ZnNbO3F [C2/m], at 300 K / DFT (r2SCAN) / frequency below which heat is carried in 100 nm grains (50%) 80 cm-1 / frequency below which heat is carried in 100 nm grains (90%) 331 cm-1
monoclinic HfZrTiNi₃PdAs₄ [Pm], electron carriers / HSE06 + spin-orbit coupling / highest power factor over relaxation time (300 K) 6.9 ×10¹⁰ W/(m K² s) / highest power factor over relaxation time (600 K) 16 ×10¹⁰ W/(m K² s) / highest power factor over relaxation time (900 K) 16 ×10¹⁰ W/(m K² s)
ThNiSn [F-43m] / DFT (r2SCAN) / vibrational free energy (50 K) 22 meV/atom / vibrational free energy (100 K) 17 meV/atom / vibrational free energy (200 K) -8 meV/atom / vibrational free energy (298 K) -44 meV/atom / vibrational free energy (600 K) -199 meV/atom / vibrational free energy (1000 K) -464 meV/atom
monoclinic PdGeS₃ [C2/m], at 600 K / r²SCAN+rVV10 / median speed (heat carriers along the worst direction) 1.1 km/s / median lifetime (heat carriers along the worst direction) 12 ps